Relaxed structures from a DFT study of these cases:
- a 2-atom Zn cluster on hydroxylated monoclinic HfO2(-111), with 2.3 terminal OH and 2.3 bridging OH per nm²
- a single Zn adatom on hydroxylated monoclinic HfO2(-111), with 2.3 terminal OH and 2.3 bridging OH per nm²
- a 3-atom Zn cluster on hydroxylated monoclinic HfO2(-111), with 2.3 terminal OH and 2.3 bridging OH per nm²
- a 4-atom Zn cluster on hydroxylated monoclinic HfO2(-111), with 2.3 terminal OH and 2.3 bridging OH per nm²
- a 5-atom Zn cluster on hydroxylated monoclinic HfO2(-111), with 2.3 terminal OH and 2.3 bridging OH per nm²
- a 6-atom Zn cluster on hydroxylated monoclinic HfO2(-111), with 2.3 terminal OH and 2.3 bridging OH per nm²

They can include metastable forms and reference structures, such as a clean host or a free molecule. Learned potentials proposed many of the starting structures, and made any amorphous part.

A slab (H12Hf36O78Zn2), relaxed in r2SCAN+rVV10 with the first 45 atoms held:
128
Lattice="11.8704 0 0 -4.9449 11.0328 0 0 0 29.8" pbc="T T F"
H 5.752 0.768 2.002
H 0.146 4.445 2.002
H 6.412 8.123 2.002
O 6.536 0.736 2.554
O 0.931 4.414 2.554
O 7.197 8.091 2.554
H 7.313 2.318 2.788
H 1.708 5.995 2.788
H -3.897 9.673 2.788
O 7.826 3.063 3.194
O 2.221 6.74 3.194
O -3.384 10.418 3.194
O 10.59 0.437 3.717
O 4.985 4.115 3.717
O -0.62 7.792 3.717
O 4.18 0.523 3.891
O -1.425 4.201 3.891
O 4.84 7.878 3.891
O 1.743 1.993 4.308
Hf 9.5 2.306 4.263
O 8.008 5.67 4.308
Hf 3.895 5.984 4.263
O 2.403 9.348 4.308
Hf -1.71 9.662 4.263
Hf 6.26 0.164 4.484
O 8.253 0.694 4.527
Hf 3.756 2.563 4.467
Hf 0.655 3.842 4.484
O 2.648 4.372 4.527
Hf -1.849 6.241 4.467
Hf 6.92 7.519 4.484
O -2.957 8.05 4.527
Hf 4.416 9.918 4.467
Hf 0.508 0.409 4.787
Hf 6.773 4.087 4.787
Hf 1.168 7.764 4.787
O 5.818 2.115 5.187
O 0.212 5.793 5.187
O 6.478 9.47 5.187
O -0.556 2.245 5.378
O 5.71 5.923 5.378
O 0.105 9.6 5.378
O 8.502 3.201 5.728
O 2.897 6.879 5.728
O -2.708 10.556 5.728
O 3.701 2.768 6.435
O -1.907 6.441 6.434
O 4.358 10.122 6.433
O 6.614 0.148 6.789
O 1.008 3.825 6.79
O 7.272 7.501 6.786
O 0.205 0.301 6.94
O 6.471 3.976 6.939
O 0.865 7.653 6.938
Hf 5.492 1.978 7.297
Hf -0.114 5.653 7.295
Hf 6.151 9.332 7.294
Hf 5.996 5.953 7.546
Hf 0.393 9.63 7.546
O 4.227 0.413 7.619
Hf -0.269 2.277 7.561
O -1.379 4.09 7.622
O 4.885 7.767 7.619
O 9.625 1.682 7.681
O 4.019 5.358 7.677
O -1.584 9.037 7.675
Hf -2.698 10.852 7.75
Hf 8.515 3.496 7.754
Hf 2.906 7.171 7.752
Hf 8.36 0.117 7.986
Hf 2.755 3.795 7.988
Hf -2.85 7.476 7.981
O 1.774 1.796 8.353
O 8.033 5.47 8.356
O 2.429 9.145 8.354
O 7.24 1.956 8.508
O 1.628 5.628 8.509
O -3.975 9.31 8.497
O 4.553 3.006 8.848
O -1.052 6.685 8.843
O 5.207 10.356 8.842
O -0.276 2.532 9.593
O 5.982 6.208 9.578
O 0.379 9.884 9.578
O 8.812 3.533 9.942
O 3.196 7.197 9.925
O -2.403 10.875 9.92
O 2.428 3.66 10.086
O -3.182 7.346 10.071
O 3.075 11.004 10.08
Hf 1.469 1.677 10.508
Hf 7.731 5.363 10.508
Hf 2.132 9.035 10.511
O 5.602 1.391 10.746
O 6.257 8.737 10.739
Hf 7.598 1.924 10.802
Hf 4.497 3.21 10.811
O -0.018 5.071 10.768
Hf 1.981 5.6 10.811
Hf -1.111 6.903 10.803
Hf -3.622 9.282 10.8
Hf 5.154 10.559 10.804
O 0.244 0.087 11.001
O 6.51 3.772 11.009
Hf 5.003 7.142 11.039
O 0.904 7.45 11.006
Hf -0.597 10.825 11.035
Hf -1.265 3.472 11.081
O 9.667 1.535 11.371
O 4.055 5.244 11.417
O -1.549 8.927 11.412
O 3.271 1.661 11.57
O -2.355 5.389 11.568
O 3.923 9.014 11.576
O 0.461 2.696 12.093
O 6.682 6.389 12.106
O 1.078 10.067 12.102
H 0.965 3.446 12.503
H 7.198 7.142 12.498
H 1.597 10.815 12.5
O 7.324 1.336 12.736
O 1.702 5.019 12.748
O 7.966 8.69 12.731
H 8.134 1.272 13.249
H 2.505 4.98 13.274
H -3.101 8.661 13.257
Zn 9.831 3.76 13.982
Zn -2.037 4.885 16.478

A slab (H12Hf36O78Zn2), relaxed in PBEsol with the first 45 atoms held:
128
Lattice="11.8704 0 0 -4.9449 11.0328 0 0 0 29.8" pbc="T T F"
H 5.752 0.768 2.002
H 0.146 4.445 2.002
H 6.412 8.123 2.002
O 6.536 0.736 2.554
O 0.931 4.414 2.554
O 7.197 8.091 2.554
H 7.313 2.318 2.788
H 1.708 5.995 2.788
H -3.897 9.673 2.788
O 7.826 3.063 3.194
O 2.221 6.74 3.194
O -3.384 10.418 3.194
O 10.59 0.437 3.717
O 4.985 4.115 3.717
O -0.62 7.792 3.717
O 4.18 0.523 3.891
O -1.425 4.201 3.891
O 4.84 7.878 3.891
O 1.743 1.993 4.308
Hf 9.5 2.306 4.263
O 8.008 5.67 4.308
Hf 3.895 5.984 4.263
O 2.403 9.348 4.308
Hf -1.71 9.662 4.263
Hf 6.26 0.164 4.484
O 8.253 0.694 4.527
Hf 3.756 2.563 4.467
Hf 0.655 3.842 4.484
O 2.648 4.372 4.527
Hf -1.849 6.241 4.467
Hf 6.92 7.519 4.484
O -2.957 8.05 4.527
Hf 4.416 9.918 4.467
Hf 0.508 0.409 4.787
Hf 6.773 4.087 4.787
Hf 1.168 7.764 4.787
O 5.818 2.115 5.187
O 0.212 5.793 5.187
O 6.478 9.47 5.187
O -0.556 2.245 5.378
O 5.71 5.923 5.378
O 0.105 9.6 5.378
O 8.502 3.201 5.728
O 2.897 6.879 5.728
O -2.708 10.556 5.728
O 3.701 2.772 6.436
O -1.902 6.453 6.432
O 4.362 10.131 6.432
O 6.611 0.156 6.795
O 1.012 3.828 6.792
O 7.275 7.507 6.784
O 0.207 0.3 6.935
O 6.475 3.976 6.939
O 0.87 7.657 6.939
Hf 5.481 1.98 7.301
Hf -0.111 5.652 7.288
Hf 6.151 9.329 7.287
Hf -0.265 2.283 7.54
Hf 6.002 5.959 7.544
O 4.219 0.411 7.609
O -1.385 4.093 7.595
O 4.882 7.769 7.598
Hf 0.395 9.64 7.558
O 9.623 1.686 7.683
Hf 8.509 3.5 7.749
O 4.027 5.361 7.689
O -1.581 9.041 7.69
Hf 2.904 7.173 7.75
Hf -2.703 10.85 7.755
Hf 8.362 0.121 7.985
Hf 2.769 3.796 8.001
Hf -2.846 7.48 7.984
O 2.431 9.155 8.349
O 1.756 1.793 8.358
O 8.032 5.476 8.351
O 7.233 1.952 8.521
O 1.633 5.63 8.506
O -3.976 9.307 8.501
O -1.057 6.675 8.839
O 5.206 10.355 8.841
O 4.547 2.979 8.866
O -0.296 2.554 9.57
O 5.991 6.244 9.569
O 0.392 9.911 9.59
O 8.81 3.531 9.913
O 3.202 7.21 9.916
O -2.41 10.876 9.931
O 2.421 3.671 10.082
O -3.177 7.342 10.074
O 3.089 11.023 10.087
Hf 1.445 1.688 10.501
Hf 7.735 5.376 10.504
Hf 2.133 9.032 10.498
O 6.261 8.763 10.748
O 5.604 1.403 10.846
Hf 7.599 1.947 10.76
O -0.008 5.079 10.756
Hf 1.989 5.614 10.793
Hf -1.114 6.888 10.799
Hf -3.614 9.288 10.798
Hf 5.152 10.565 10.802
Hf 4.475 3.236 10.864
O 0.233 0.1 11.007
Hf -1.254 3.478 11.045
O 6.517 3.786 10.966
Hf 5.015 7.155 11.041
O 0.904 7.449 11.001
Hf -0.616 10.817 11.081
O 9.635 1.577 11.421
O 4.053 5.273 11.401
O -1.542 8.907 11.387
O 3.228 1.68 11.531
O -2.341 5.346 11.563
O 3.932 9.025 11.562
O 0.417 2.732 12.087
O 6.698 6.412 12.085
O 1.132 10.042 12.089
H 0.96 3.524 12.461
H 7.231 7.194 12.475
H 1.636 10.784 12.515
O 1.719 4.912 12.7
O 7.972 8.635 12.711
O 7.332 1.472 12.8
H 2.541 4.812 13.21
H 8.183 1.452 13.274
H -3.094 8.616 13.256
Zn 5.601 2.565 13.598
Zn 3.83 0.598 13.909

A slab (H12Hf36O78Zn2), relaxed in rev-vdW-DF2 with the first 45 atoms held:
128
Lattice="11.8704 0 0 -4.9449 11.0328 0 0 0 29.8" pbc="T T F"
H 5.752 0.768 2.002
H 0.146 4.445 2.002
H 6.412 8.123 2.002
O 6.536 0.736 2.554
O 0.931 4.414 2.554
O 7.197 8.091 2.554
H 7.313 2.318 2.788
H 1.708 5.995 2.788
H -3.897 9.673 2.788
O 7.826 3.063 3.194
O 2.221 6.74 3.194
O -3.384 10.418 3.194
O 10.59 0.437 3.717
O 4.985 4.115 3.717
O -0.62 7.792 3.717
O 4.18 0.523 3.891
O -1.425 4.201 3.891
O 4.84 7.878 3.891
O 1.743 1.993 4.308
Hf 9.5 2.306 4.263
O 8.008 5.67 4.308
Hf 3.895 5.984 4.263
O 2.403 9.348 4.308
Hf -1.71 9.662 4.263
Hf 6.26 0.164 4.484
O 8.253 0.694 4.527
Hf 3.756 2.563 4.467
Hf 0.655 3.842 4.484
O 2.648 4.372 4.527
Hf -1.849 6.241 4.467
Hf 6.92 7.519 4.484
O -2.957 8.05 4.527
Hf 4.416 9.918 4.467
Hf 0.508 0.409 4.787
Hf 6.773 4.087 4.787
Hf 1.168 7.764 4.787
O 5.818 2.115 5.187
O 0.212 5.793 5.187
O 6.478 9.47 5.187
O -0.556 2.245 5.378
O 5.71 5.923 5.378
O 0.105 9.6 5.378
O 8.502 3.201 5.728
O 2.897 6.879 5.728
O -2.708 10.556 5.728
O -1.908 6.448 6.448
O 4.355 10.125 6.448
O 3.696 2.769 6.451
O 6.616 0.151 6.808
O 1.015 3.825 6.806
O 7.278 7.503 6.8
O 0.205 0.296 6.954
O 6.472 3.972 6.958
O 0.867 7.653 6.957
Hf 5.484 1.981 7.321
Hf -0.112 5.654 7.311
Hf 6.151 9.331 7.31
O 4.219 0.41 7.639
Hf -0.266 2.278 7.569
O -1.385 4.09 7.629
Hf 6.001 5.955 7.572
O 4.881 7.767 7.631
Hf 0.394 9.635 7.582
O 9.622 1.676 7.693
O 4.023 5.352 7.7
O -1.583 9.03 7.699
Hf 8.507 3.49 7.769
Hf 2.901 7.165 7.77
Hf -2.704 10.841 7.773
Hf 8.359 0.111 8.018
Hf 2.762 3.787 8.03
Hf -2.85 7.468 8.018
O 1.762 1.787 8.391
O 8.036 5.469 8.385
O 2.429 9.148 8.386
O 1.628 5.623 8.541
O -3.98 9.299 8.536
O 7.229 1.944 8.554
O 4.551 2.982 8.905
O -1.052 6.673 8.884
O 5.211 10.353 8.884
O -0.298 2.532 9.614
O 5.985 6.22 9.613
O 0.378 9.896 9.632
O 8.814 3.517 9.955
O 3.204 7.2 9.957
O -2.404 10.862 9.967
O 2.418 3.656 10.137
O -3.18 7.329 10.13
O 3.084 11.009 10.138
Hf 1.457 1.672 10.55
Hf 7.738 5.358 10.554
Hf 2.133 9.025 10.553
Hf 7.594 1.931 10.842
O -0.008 5.058 10.797
O 6.26 8.741 10.789
O 5.599 1.385 10.869
Hf 4.48 3.215 10.906
Hf 1.987 5.601 10.867
Hf -1.113 6.876 10.86
Hf -3.616 9.274 10.87
Hf 5.153 10.554 10.86
O 6.514 3.774 11.03
O 0.236 0.089 11.066
Hf -1.26 3.458 11.105
Hf 5.007 7.138 11.099
O 0.902 7.443 11.064
Hf -0.614 10.806 11.135
O 9.646 1.559 11.485
O 4.055 5.254 11.465
O -1.544 8.897 11.466
O 3.231 1.654 11.611
O -2.345 5.328 11.643
O 3.926 9.009 11.641
O 0.416 2.7 12.166
O 6.69 6.381 12.163
O 1.119 10.035 12.167
H 0.944 3.462 12.568
H 7.211 7.135 12.579
H 1.632 10.768 12.596
O 1.708 4.977 12.8
O 7.96 8.69 12.807
O 7.32 1.45 12.864
H 2.507 4.908 13.349
H 8.156 1.421 13.361
H -3.124 8.684 13.377
Zn 5.474 2.696 13.853
Zn 3.782 0.324 14.183

A slab (H12Hf36O78Zn2), relaxed in PBEsol with the first 45 atoms held:
128
Lattice="11.8704 0 0 -4.9449 11.0328 0 0 0 29.8" pbc="T T F"
H 5.752 0.768 2.002
H 0.146 4.445 2.002
H 6.412 8.123 2.002
O 6.536 0.736 2.554
O 0.931 4.414 2.554
O 7.197 8.091 2.554
H 7.313 2.318 2.788
H 1.708 5.995 2.788
H -3.897 9.673 2.788
O 7.826 3.063 3.194
O 2.221 6.74 3.194
O -3.384 10.418 3.194
O 10.59 0.437 3.717
O 4.985 4.115 3.717
O -0.62 7.792 3.717
O 4.18 0.523 3.891
O -1.425 4.201 3.891
O 4.84 7.878 3.891
O 1.743 1.993 4.308
Hf 9.5 2.306 4.263
O 8.008 5.67 4.308
Hf 3.895 5.984 4.263
O 2.403 9.348 4.308
Hf -1.71 9.662 4.263
Hf 6.26 0.164 4.484
O 8.253 0.694 4.527
Hf 3.756 2.563 4.467
Hf 0.655 3.842 4.484
O 2.648 4.372 4.527
Hf -1.849 6.241 4.467
Hf 6.92 7.519 4.484
O -2.957 8.05 4.527
Hf 4.416 9.918 4.467
Hf 0.508 0.409 4.787
Hf 6.773 4.087 4.787
Hf 1.168 7.764 4.787
O 5.818 2.115 5.187
O 0.212 5.793 5.187
O 6.478 9.47 5.187
O -0.556 2.245 5.378
O 5.71 5.923 5.378
O 0.105 9.6 5.378
O 8.502 3.201 5.728
O 2.897 6.879 5.728
O -2.708 10.556 5.728
O 3.703 2.773 6.434
O -1.906 6.446 6.433
O 4.36 10.127 6.432
O 6.614 0.152 6.789
O 1.007 3.829 6.79
O 7.273 7.505 6.786
O 0.209 0.303 6.938
O 6.475 3.977 6.936
O 0.868 7.654 6.936
Hf 5.491 1.975 7.289
Hf -0.115 5.651 7.288
Hf 6.15 9.329 7.287
Hf 6 5.957 7.544
Hf 0.396 9.635 7.545
O 4.223 0.414 7.607
Hf -0.265 2.282 7.561
O -1.383 4.091 7.613
O 4.881 7.768 7.607
O 9.627 1.686 7.689
O 4.021 5.362 7.685
O -1.583 9.041 7.683
Hf 8.511 3.497 7.755
Hf 2.902 7.173 7.754
Hf -2.703 10.854 7.752
Hf 8.362 0.123 7.988
Hf 2.756 3.8 7.989
Hf -2.847 7.481 7.983
O 1.769 1.799 8.355
O 8.027 5.473 8.358
O 2.423 9.148 8.356
O 7.239 1.956 8.509
O 1.627 5.628 8.51
O -3.976 9.31 8.5
O 4.552 3.002 8.842
O -1.052 6.682 8.838
O 5.208 10.354 8.836
O -0.279 2.541 9.591
O 5.981 6.225 9.575
O 0.378 9.901 9.575
O 8.809 3.538 9.942
O 3.194 7.202 9.926
O -2.407 10.879 9.921
O 2.433 3.666 10.079
O -3.176 7.35 10.066
O 3.081 11.01 10.074
Hf 1.462 1.684 10.513
Hf 7.725 5.369 10.511
Hf 2.127 9.042 10.514
O 6.259 8.75 10.748
O 5.603 1.404 10.754
Hf 7.6 1.933 10.791
Hf 4.493 3.211 10.803
O -0.017 5.083 10.777
Hf 1.985 5.609 10.798
Hf -1.113 6.904 10.796
Hf -3.618 9.289 10.79
Hf 5.151 10.56 10.796
O 0.243 0.09 11.012
O 6.508 3.776 11.013
Hf 5.008 7.147 11.043
O 0.902 7.455 11.013
Hf -0.592 10.829 11.04
Hf -1.262 3.478 11.085
O 9.662 1.541 11.377
O 4.052 5.251 11.419
O -1.552 8.933 11.419
O 3.272 1.668 11.561
O -2.354 5.393 11.565
O 3.925 9.021 11.566
O 0.467 2.723 12.085
O 6.689 6.41 12.093
O 1.088 10.088 12.091
H 0.987 3.514 12.473
H 7.223 7.204 12.464
H 1.622 10.876 12.468
O 7.323 1.268 12.712
O 1.708 4.951 12.723
O 7.969 8.616 12.707
H 8.161 1.183 13.198
H 2.541 4.881 13.217
H -3.071 8.55 13.206
Zn 9.831 3.738 13.964
Zn -2.148 4.84 16.45

A slab (H12Hf36O78Zn2), relaxed in rev-vdW-DF2 with the first 45 atoms held:
128
Lattice="11.8704 0 0 -4.9449 11.0328 0 0 0 29.8" pbc="T T F"
H 5.752 0.768 2.002
H 0.146 4.445 2.002
H 6.412 8.123 2.002
O 6.536 0.736 2.554
O 0.931 4.414 2.554
O 7.197 8.091 2.554
H 7.313 2.318 2.788
H 1.708 5.995 2.788
H -3.897 9.673 2.788
O 7.826 3.063 3.194
O 2.221 6.74 3.194
O -3.384 10.418 3.194
O 10.59 0.437 3.717
O 4.985 4.115 3.717
O -0.62 7.792 3.717
O 4.18 0.523 3.891
O -1.425 4.201 3.891
O 4.84 7.878 3.891
O 1.743 1.993 4.308
Hf 9.5 2.306 4.263
O 8.008 5.67 4.308
Hf 3.895 5.984 4.263
O 2.403 9.348 4.308
Hf -1.71 9.662 4.263
Hf 6.26 0.164 4.484
O 8.253 0.694 4.527
Hf 3.756 2.563 4.467
Hf 0.655 3.842 4.484
O 2.648 4.372 4.527
Hf -1.849 6.241 4.467
Hf 6.92 7.519 4.484
O -2.957 8.05 4.527
Hf 4.416 9.918 4.467
Hf 0.508 0.409 4.787
Hf 6.773 4.087 4.787
Hf 1.168 7.764 4.787
O 5.818 2.115 5.187
O 0.212 5.793 5.187
O 6.478 9.47 5.187
O -0.556 2.245 5.378
O 5.71 5.923 5.378
O 0.105 9.6 5.378
O 8.502 3.201 5.728
O 2.897 6.879 5.728
O -2.708 10.556 5.728
O 3.694 2.77 6.448
O 4.356 10.124 6.448
O -1.91 6.447 6.452
O 6.617 0.147 6.801
O 1.01 3.828 6.807
O 7.279 7.502 6.807
O 0.206 0.297 6.957
O 6.469 3.973 6.954
O 0.866 7.65 6.957
Hf 5.49 1.976 7.31
Hf -0.121 5.658 7.32
Hf 6.153 9.331 7.311
O 4.221 0.412 7.636
Hf -0.267 2.279 7.58
O -1.387 4.088 7.64
Hf 5.999 5.955 7.569
O 4.88 7.767 7.632
Hf 0.395 9.631 7.572
O 9.626 1.675 7.696
O 4.016 5.353 7.691
O -1.583 9.03 7.699
Hf 8.506 3.486 7.772
Hf 2.901 7.167 7.769
Hf -2.705 10.844 7.771
Hf 8.36 0.112 8.018
Hf 2.753 3.789 8.018
Hf -2.845 7.465 8.03
O 1.767 1.793 8.387
O 8.027 5.465 8.391
O 2.43 9.146 8.386
O 7.23 1.943 8.538
O -3.977 9.301 8.543
O 1.624 5.622 8.552
O 4.552 2.998 8.885
O -1.054 6.663 8.902
O 5.213 10.35 8.885
O -0.284 2.535 9.63
O 5.966 6.206 9.616
O 0.38 9.895 9.614
O 8.803 3.507 9.965
O 3.207 7.195 9.956
O -2.404 10.878 9.958
O 2.424 3.654 10.136
O -3.188 7.332 10.137
O 3.084 11.005 10.13
Hf 1.47 1.671 10.556
Hf 7.722 5.348 10.551
Hf 2.132 9.033 10.556
O 5.598 1.383 10.791
Hf 1.986 5.605 10.844
O 6.256 8.735 10.797
Hf 7.592 1.918 10.867
Hf 4.492 3.198 10.861
O -0.008 5.061 10.851
Hf -1.126 6.889 10.903
Hf -3.619 9.278 10.867
Hf 5.151 10.553 10.86
O 0.909 7.447 11.04
O 0.241 0.087 11.069
Hf -1.273 3.451 11.129
O 6.501 3.765 11.071
Hf 5.004 7.135 11.104
Hf -0.6 10.813 11.098
O 9.665 1.543 11.467
O 4.04 5.237 11.485
O -1.552 8.929 11.466
O 3.264 1.654 11.641
O -2.372 5.33 11.612
O 3.919 9.006 11.644
O 0.452 2.688 12.165
O 6.682 6.377 12.166
O 1.082 10.056 12.165
H 0.965 3.436 12.584
H 7.209 7.14 12.565
H 1.603 10.814 12.577
O 7.297 1.326 12.805
O 1.707 5.082 12.849
O 7.975 8.655 12.801
H 2.542 5.038 13.347
H -3.092 8.586 13.344
H 8.088 1.307 13.369
Zn -0.188 6.442 13.884
Zn 9.934 3.949 14.231

A slab (H12Hf36O78Zn3), relaxed in r2SCAN+rVV10 with the first 45 atoms held:
129
Lattice="11.8704 0 0 -4.9449 11.0328 0 0 0 29.8" pbc="T T F"
H 5.752 0.768 2.002
H 0.146 4.445 2.002
H 6.412 8.123 2.002
O 6.536 0.736 2.554
O 0.931 4.414 2.554
O 7.197 8.091 2.554
H 7.313 2.318 2.788
H 1.708 5.995 2.788
H -3.897 9.673 2.788
O 7.826 3.063 3.194
O 2.221 6.74 3.194
O -3.384 10.418 3.194
O 10.59 0.437 3.717
O 4.985 4.115 3.717
O -0.62 7.792 3.717
O 4.18 0.523 3.891
O -1.425 4.201 3.891
O 4.84 7.878 3.891
O 1.743 1.993 4.308
Hf 9.5 2.306 4.263
O 8.008 5.67 4.308
Hf 3.895 5.984 4.263
O 2.403 9.348 4.308
Hf -1.71 9.662 4.263
Hf 6.26 0.164 4.484
O 8.253 0.694 4.527
Hf 3.756 2.563 4.467
Hf 0.655 3.842 4.484
O 2.648 4.372 4.527
Hf -1.849 6.241 4.467
Hf 6.92 7.519 4.484
O -2.957 8.05 4.527
Hf 4.416 9.918 4.467
Hf 0.508 0.409 4.787
Hf 6.773 4.087 4.787
Hf 1.168 7.764 4.787
O 5.818 2.115 5.187
O 0.212 5.793 5.187
O 6.478 9.47 5.187
O -0.556 2.245 5.378
O 5.71 5.923 5.378
O 0.105 9.6 5.378
O 8.502 3.201 5.728
O 2.897 6.879 5.728
O -2.708 10.556 5.728
O 3.699 2.769 6.433
O -1.905 6.447 6.434
O 4.36 10.122 6.438
O 6.616 0.147 6.791
O 1.01 3.826 6.785
O 7.272 7.51 6.795
O 0.205 0.296 6.941
O 6.47 3.979 6.942
O 0.863 7.654 6.938
Hf 5.493 1.978 7.294
Hf -0.112 5.654 7.295
Hf 6.143 9.336 7.306
Hf -0.267 2.277 7.546
Hf 0.39 9.633 7.541
O 4.221 0.413 7.606
O -1.38 4.09 7.61
Hf 5.996 5.96 7.567
O 4.881 7.767 7.618
O 9.629 1.679 7.677
Hf 8.513 3.495 7.747
O 4.024 5.359 7.684
O -1.591 9.038 7.672
Hf -2.698 10.854 7.746
Hf 2.909 7.169 7.756
Hf 8.368 0.116 7.995
Hf 2.755 3.797 7.985
Hf -2.849 7.471 7.983
O 1.771 1.795 8.348
O 8.043 5.476 8.342
O 2.422 9.147 8.354
O 7.237 1.954 8.501
O 1.632 5.63 8.502
O -3.979 9.307 8.526
O 4.546 3.001 8.842
O -1.056 6.684 8.844
O 5.21 10.343 8.871
O -0.276 2.544 9.574
O 5.997 6.222 9.602
O 0.361 9.89 9.573
O 8.813 3.528 9.911
O 3.203 7.2 9.938
O -2.401 10.881 9.912
O 2.416 3.653 10.08
O -3.178 7.34 10.091
O 3.073 11.025 10.082
Hf 1.471 1.69 10.504
Hf 7.741 5.349 10.492
Hf 2.109 9.034 10.49
O 5.597 1.385 10.746
O -0.003 5.072 10.733
Hf 7.589 1.933 10.794
Hf 4.491 3.207 10.805
Hf 1.994 5.603 10.811
Hf -1.108 6.883 10.807
Hf -3.611 9.295 10.764
O 6.269 8.752 10.85
Hf 5.139 10.595 10.859
O 0.251 0.101 10.978
Hf -1.254 3.477 11.036
O 6.508 3.764 10.98
O 0.894 7.452 11.001
Hf -0.602 10.831 11.039
Hf 4.99 7.141 11.108
O 9.659 1.588 11.398
O 4.067 5.213 11.364
O -1.571 8.926 11.414
O 3.881 9.048 11.53
O 3.259 1.657 11.573
O -2.335 5.34 11.57
O 0.42 2.713 12.096
O 6.738 6.322 12.09
O 1.068 10.067 12.098
H 0.938 3.451 12.511
H 1.587 10.818 12.489
H 7.23 6.986 12.598
O 7.319 1.333 12.728
O 1.702 5.021 12.731
O -3.852 8.892 12.827
H 8.131 1.317 13.246
H 2.47 5.054 13.308
H -3.021 8.895 13.314
Zn 6.22 9.634 13.624
Zn 4.232 7.942 13.848
Zn 3.34 10.068 14.779

A slab (H12Hf36O78Zn3), relaxed in r2SCAN+rVV10 with the first 45 atoms held:
129
Lattice="11.8704 0 0 -4.9449 11.0328 0 0 0 29.8" pbc="T T F"
H 5.752 0.768 2.002
H 0.146 4.445 2.002
H 6.412 8.123 2.002
O 6.536 0.736 2.554
O 0.931 4.414 2.554
O 7.197 8.091 2.554
H 7.313 2.318 2.788
H 1.708 5.995 2.788
H -3.897 9.673 2.788
O 7.826 3.063 3.194
O 2.221 6.74 3.194
O -3.384 10.418 3.194
O 10.59 0.437 3.717
O 4.985 4.115 3.717
O -0.62 7.792 3.717
O 4.18 0.523 3.891
O -1.425 4.201 3.891
O 4.84 7.878 3.891
O 1.743 1.993 4.308
Hf 9.5 2.306 4.263
O 8.008 5.67 4.308
Hf 3.895 5.984 4.263
O 2.403 9.348 4.308
Hf -1.71 9.662 4.263
Hf 6.26 0.164 4.484
O 8.253 0.694 4.527
Hf 3.756 2.563 4.467
Hf 0.655 3.842 4.484
O 2.648 4.372 4.527
Hf -1.849 6.241 4.467
Hf 6.92 7.519 4.484
O -2.957 8.05 4.527
Hf 4.416 9.918 4.467
Hf 0.508 0.409 4.787
Hf 6.773 4.087 4.787
Hf 1.168 7.764 4.787
O 5.818 2.115 5.187
O 0.212 5.793 5.187
O 6.478 9.47 5.187
O -0.556 2.245 5.378
O 5.71 5.923 5.378
O 0.105 9.6 5.378
O 8.502 3.201 5.728
O 2.897 6.879 5.728
O -2.708 10.556 5.728
O 3.703 2.775 6.44
O -1.904 6.439 6.432
O 4.356 10.122 6.432
O 6.612 0.156 6.797
O 1.013 3.825 6.8
O 7.27 7.502 6.781
O 0.203 0.303 6.942
O 6.472 3.976 6.941
O 0.864 7.652 6.938
Hf 5.48 1.989 7.313
Hf -0.107 5.65 7.296
Hf 6.149 9.331 7.291
Hf 5.992 5.954 7.541
Hf 0.391 9.634 7.544
O 4.224 0.413 7.615
Hf -0.267 2.281 7.576
O -1.378 4.09 7.615
O 4.88 7.766 7.613
O 9.622 1.677 7.679
Hf 8.525 3.493 7.744
O 4.022 5.358 7.686
Hf 2.901 7.167 7.749
O -1.585 9.039 7.667
Hf -2.703 10.856 7.749
Hf 8.359 0.112 7.982
Hf 2.767 3.788 8.013
Hf -2.845 7.483 7.965
O 8.037 5.472 8.337
O 2.424 9.143 8.348
O 1.773 1.798 8.355
O 7.246 1.961 8.522
O 1.629 5.626 8.516
O -3.981 9.308 8.492
O -1.051 6.685 8.841
O 5.198 10.346 8.843
O 4.55 2.987 8.879
O -0.294 2.519 9.607
O 5.998 6.234 9.576
O 0.376 9.891 9.578
O 8.831 3.55 9.934
O 3.189 7.207 9.919
O -2.414 10.855 9.903
O 2.424 3.662 10.11
O -3.184 7.353 10.052
O 3.054 10.998 10.08
Hf 1.445 1.668 10.503
Hf 7.747 5.37 10.455
Hf 2.126 9.035 10.499
O 6.255 8.724 10.745
O 5.62 1.394 10.79
Hf 7.614 1.941 10.75
O -0.03 5.08 10.799
Hf 1.973 5.598 10.829
Hf -1.109 6.919 10.798
Hf -3.625 9.277 10.789
Hf 5.149 10.553 10.803
Hf 4.47 3.213 10.895
O 0.237 0.069 11.01
O 6.529 3.796 10.967
Hf 4.977 7.15 11.019
O 0.902 7.454 11.005
Hf -0.611 10.836 11.031
Hf -1.264 3.482 11.141
O 9.636 1.508 11.333
O 4.063 5.274 11.399
O -1.556 8.934 11.415
O 3.242 1.618 11.533
O -2.376 5.425 11.557
O 3.912 9.015 11.573
O 0.468 2.683 12.088
O 1.067 10.053 12.111
O 6.672 6.389 12.161
H 0.965 3.41 12.54
H 7.201 7.199 12.47
H 1.581 10.752 12.556
O 7.957 8.608 12.707
O 7.335 1.569 12.814
O 1.744 4.999 12.751
H 8.177 1.582 13.292
H 2.546 4.922 13.275
H -3.125 8.553 13.254
Zn 5.734 2.818 13.539
Zn 9.313 4.005 13.713
Zn 6.966 5.006 13.887
